Calculated properties

Formula & Space group & Case & Method & Remark & Result \\
\hline
Ti3Cu2In3 & P-62m, #189 & +1.6% biaxial strain in the (0001) plane & SevenNet-l3i5 (machine-learned potential) & - & strain energy 3.138 meV/atom; average in-plane stress (tensile positive) 1.741 GPa \\
CuVO3 & Im-3, #204 & -3% biaxial strain in the (001) plane & r²SCAN & doubtful & strain energy 28.17 meV/atom \\
Ta2Nb2C5 & Cm, #8 & -1.2% biaxial strain in the (001) plane & PET-OMat-S (machine-learned potential) & - & strain energy 6.354 meV/atom; average in-plane stress (tensile positive) -6.988 GPa \\
Fe4CoNi2 & Fmm2, #42 & +1% biaxial strain in the (001) plane & PET-OMat-S (machine-learned potential) & - & strain energy 2.093 meV/atom; average in-plane stress (tensile positive) 2.884 GPa \\